Compound  System  Functional  Remark  Core-level Hf 4f7/2 binding-energy shift (relative to the substrate's own line) [eV]  Final-state (screening) part of the Hf 4f7/2 shift (relative to the substrate's own line) [eV]
fluorinated m-HfO2(-111) slab with 18.3 F atoms per nm² of surface  surface Hf atom (bonded to 5 F and 2 O, and to C of the adsorbate; 0.8 Å below the adsorbate-free surface's top heavy atom) beside intact adsorbed MgCp2, coverage 0.76 × 10¹⁴ cm⁻²  r2SCAN ΔSCF on r2SCAN+rVV10 geometries  its lab check passed, but had no case like this; the surface is metastable, as it has a lower form; partly dissociated, with a bond stretched by over 18%; a bond of the surface opens; less sure, as electrons probably drifted into a level that the hole pulls down; less sure for a transition metal in a compound  1.38  0.05